Calculated properties

KLaTi2O6 (Amm2), +3.6% shear strain between [001] and [100] by r²SCAN+rVV10 → me* 1.03 mₑ
RuRh (R3̄m, No. 166), -0.75% biaxial strain in the (11-20) plane by revTPSS → atomic volume 13 Å³ per atom